{"compound": "initially bare tetragonal SrTiO3(001), SrO-ended, after adsorbing 9.9 HBr per nm²", "system": "removal of one surface atom as SrBr2(g), 1.21 nm² cell", "method": "rev-vdW-DF2//r²SCAN+rVV10", "remark": "not checked against measurements; a lower structure may exist; a rebuilt layer, which a real surface needn't reach; an upper bound", "ΔE_removal at the most favorable site found, with any ligands drawn from the surface [eV]": 3.10}
{"compound": "clean Al(100) surface after uptake of 3.1 N atoms/nm²", "system": "removal of one surface atom as Al(g), 1.27 nm² slab cell", "method": "RPBE//r²SCAN+rVV10", "remark": "not checked against measurements; a rebuilt layer, which a real surface needn't reach; an upper bound", "ΔE_removal at the most favorable site found, with any ligands drawn from the surface [eV]": 3.68}
{"compound": "clean Pd(111) surface after uptake of 7.6 O atoms/nm²", "system": "removal of one surface atom as PdO(g), 0.79 nm² slab cell", "method": "RPBE//r²SCAN+rVV10", "remark": "not checked against measurements; a rebuilt layer, which a real surface needn't reach; an upper bound; its electronic state is in doubt; r2SCAN+rVV10's magnetism here may be an artefact", "ΔE_removal at the most favorable site found, with any ligands drawn from the surface [eV]": 3.31}
{"compound": "Si(111) surface with every top-layer Si capped by one OH, after 2.6 OH per nm² are exchanged for Cl", "system": "removal of one surface atom as SiCl(g), 1.15 nm² slab cell", "method": "HSE06//r²SCAN+rVV10", "remark": "not checked against measurements; an upper bound", "ΔE_removal at the most favorable site found, with any ligands drawn from the surface [eV]": 6.10}
{"compound": "Ge(100)-(2×1) slab, one OH plus one H per dimer, every OH on the same row side, after F substitution of 2.3 OH per square nanometre", "system": "removal of one surface atom as GeF2(g), 1.28 nm² slab cell", "method": "r²SCAN+rVV10", "remark": "not checked against measurements; an upper bound", "ΔE_removal at the most favorable site found, with any ligands drawn from the surface [eV]": 3.83}
{"compound": "clean Au(111) surface after uptake of 4.6 F atoms/nm²", "system": "removal of one surface atom as AuF3(g), 0.87 nm² slab cell", "method": "rev-vdW-DF2//r²SCAN+rVV10", "remark": "not checked against measurements; an upper bound", "ΔE_removal at the most favorable site found, with any ligands drawn from the surface [eV]": 3.54}
{"compound": "restructured, hydroxylated h-La2O3(0001) surface bearing OH, after uptake of 6.7 HF molecules per nm²", "system": "removal of one surface atom as H2O(g), 1.20 nm² slab cell", "method": "RPBE//r²SCAN+rVV10", "remark": "not checked against measurements; a rebuilt layer, which a real surface needn't reach; an upper bound", "ΔE_removal at the most favorable site found, with any ligands drawn from the surface [eV]": 0.54}
{"compound": "H-covered GaAs(110) at a coverage of 3.0 H atoms/nm², starting from the clean surface", "system": "removal of one surface atom as GaH(g), 1.35 nm² slab cell", "method": "r²SCAN+rVV10", "remark": "not checked against measurements; an upper bound", "ΔE_removal at the most favorable site found, with any ligands drawn from the surface [eV]": 4.13}